DFT-LDA gives tetragonal PbCaSn2O6 (P4/mmm, no. 123) an electron effective mass of 0.24 m_e.
rev-vdW-DF2 predicts that orthorhombic Mo2SSe3 (Imm2, no. 44) (+2% biaxial (010) strain at constant perpendicular cell length) has an electron effective mass of 0.66 m_e.